Simulation summary

crystal  space group  case  functional  result
(1 0 $\bar{3}$) Zn$_{2}$BeIn$_{4}$Te$_{9}$ surface  C2  -  r²SCAN+rVV10  surface energy γ 0.47 J/m^2
Ag$_{2}$Fe$_{4}$S$_{7}$  P2$_{1}$  -  DFT (r2SCAN)  D$_{calc}$ 3.99 g/cm³; E$_{hull}$ (compound itself excluded from the hull) 42 meV per atom; atomisation energy per atom 3.91 eV atom⁻¹
Li$_{6}$Mn$_{9}$Rh$_{7}$O$_{32}$  R$\bar{3}$m  -  r²SCAN+U  D$_{calc}$ 5.14 g/cm³; E$_{hull}$ (compound itself excluded from the hull) 27 meV per atom; Fermi-level density of states 0.10 per eV per atom
YCoGa  Pnma  -  DFT (r2SCAN)  bulk modulus 80 GPa
Ba3ScRhBi4  Amm2  no spin  DFT (r2SCAN)  formation enthalpy -0.90 eV atom⁻¹
SnSe$_{7}$  P$\bar{1}$  -  r²SCAN+rVV10  magnetization M 0.00 μB/atom
Li$_{10}$Rh$_{2}$H$_{7}$  P$\bar{3}$m1  -  DFT-PBEsol  formation enthalpy -0.35 eV atom⁻¹
Lu$_{3}$CuO$_{6}$  Ibca  -  r²SCAN+U  formation enthalpy -3.04 eV atom⁻¹
ZnMoN$_{2}$  P6$_{3}$mc  -  hybrid DFT (HSE06)  calculated lowest direct bandgap 2.04 eV
Co$_{2}$CuGe$_{3}$  P2$_{1}$  -  DFT (r2SCAN)  average volume per atom 13.0 Å^3/atom
Ba$_{6}$MgHf$_{3}$RuOsO$_{18}$  Pm  -  DFT (r2SCAN)  highest magnetic moment on any atom 1.49 μB; saturation magnetization 0.00 T; energy by which FM order is favored over the best competing order -35.2 meV per magnetic atom
(2 2 1) CsCl-type RbF surface  -  -  DFT (r2SCAN)  surface energy γ 0.32 J/m^2
Co$_{2}$Ni$_{4}$Si$_{3}$  Pnma  -  DFT (r2SCAN)  D$_{calc}$ 7.59 g/cm³; E$_{hull}$ (compound itself excluded from the hull) 1 meV per atom; atomisation energy per atom 5.13 eV atom⁻¹; Fermi-level density of states 0.46 per eV per atom
BaTi$_{2}$PdAs$_{4}$  Pmmn  -  DFT (r2SCAN)  magnetization M 0.00 μB/atom
YNbCo  Pnma  -  DFT (r2SCAN)  formation enthalpy -0.02 eV atom⁻¹
Mn$_{3}$NiSi$_{4}$  P2$_{1}$  -  DFT (r2SCAN)  D$_{calc}$ 6.04 g/cm³; atomisation energy per atom 4.48 eV atom⁻¹; Fermi-level density of states 0.347 per eV per atom